DFT results

- SSe2 (C2): r²SCAN+rVV10 hole eff. mass (15° from c) 0.32 m_e, hole effective mass at 15 degrees from the direction perpendicular to the bc plane 0.73 m_e, hole effective mass along the b axis 0.96 m_e